First-principles data

Q: What does HSE06@PBE give for a two-dimensional crystal of Bi3SbTe6 (space group #8) (number of layers: 2)?
A: The computed band gap is 0.92 eV.

Task: estimate the PBEsol result for intermetallic W3Ag2 (space group #69).
Answer: computed band gap 0.00 eV

Task: estimate the TPSS result for ordered Ga0.5Al0.25In0.25As0.75Sb0.25 (space group #25).
Answer: computed band gap 0.00 eV

Task: estimate the HSE06@PBE result for a thin film exposing the (110) face of lithium zinc phosphide LiZnP (approximately 8 Å thick).
Answer: computed band gap 2.04 eV

Q: What does HSEsol give for a (11-20) slab of CGe2Si2Sn (space group #156) (thickness t = 5.7 Å) (remark: doubtful: the cell's symmetry or starting geometry may have kept it from a lower structure)?
A: The computed band gap is 0.00 eV.

Task: estimate the PBE result for a (11-20) slab of intermetallic Au2Ag (space group #164) (thickness t = 4.3 Å).
Answer: computed band gap 0.00 eV

Task: estimate the PBEsol result for a (110) slab of vanadium tantalum carbide VTaC2 (space group #123) (thickness t = 10.9 Å).
Answer: computed band gap 0.00 eV

Q: What does PBEsol give for ordered Sc0.125Ga0.125Al0.75N (space group #1)?
A: The computed band gap is 3.60 eV.

Task: estimate the RPBE+D3 result for a (010) slab of ordered Mg0.5Zn0.5O (space group #12) (thickness t = 7.5 Å).
Answer: computed band gap 0.90 eV
Experiment gives Mg0.5Zn0.5O (alloy) a band gap of 4.5 eV (film).

Task: estimate the HSE06 result for ordered NaAgSb2Se3.5S0.5 (space group #8).
Answer: computed band gap 0.42 eV

Q: What does AM05 give for a (11-20) slab of ordered AlP0.25As0.5Sb0.25 (space group #160) (thickness t = 6.1 Å) (remark: doubtful: the gap is so narrow that the bands may be crossed or inverted)?
A: The computed band gap is 0.04 eV.

Q: What does r²SCAN+D3(BJ) give for ordered GeZr0.5Ti0.5O4 (space group #21)?
A: The computed band gap is 3.20 eV.